Computed values

HSE06-D3(BJ)//r2SCAN+rVV10 gives the reaction H* + H* → H2(g) (recombinative desorption) at two bonded surface atoms (Si-H and Si-H) on Si(110):H (surface supercell of 1.25 nm²) (remark: r2SCAN+rVV10 missed its lab check on barriers) an activation barrier of 2.83 eV and a reverse barrier (from the adsorbed products) of 0.67 eV.
rev-vdW-DF2//r2SCAN+rVV10 predicts that the reaction O-H* + ZrCp(NMe2)3 → O-Zr(C5H5)(NMe2)2* + HNMe2 (first ligand exchange) on alpha-cristobalite SiO₂ (101) surface, single silanol coverage 4.9 /nm² (surface supercell of 1.63 nm²) (remark: r2SCAN+rVV10 missed its lab check on barriers; a barrierless path may exist; a higher saddle may lie on the way; the saddle covers only a later part of the step) has an activation barrier (from the start of the path) of 0.28 eV, a transition-state energy (relative to the separated reactants) of -0.97 eV, a reverse barrier (from the adsorbed products) of 0.24 eV and an overall barrier (largest rise from any state to a later one, desorption included) of 0.28 eV.